Computed values

- Hf at the Σ11 (113)[1-10] symmetric tilt grain boundary in fcc Ir, one solute atom per 0.86 nm²: DFT (r2SCAN) (remark: this method missed its lab check) solute segregation energy to the lowest-energy site from a substitutional site in bulk Ir (negative if bound) -0.31 eV